Benchmark for IrBi2 (P21/c)

Band gap: calculated: PBE 0.00 eV; revTPSS 0.00 eV; WC 0.00 eV; r2SCAN+rVV10 0.00 eV; PBEsol 0.00 eV; r2SCAN 0.00 eV; r2SCAN+SOC 0.00 eV; revPBE 0.00 eV; LDA 0.00 eV | expt.: 0 eV (monoclinic, a metal, no gap)